Calculations on a (10-10)-oriented NiCu2Al3 surface (P-3m1) (10.7 Å film) with optB86b-vdW (remark: doubtful: it includes the strain energy of another functional's geometry) yield a specific surface energy of 1.54 J/m².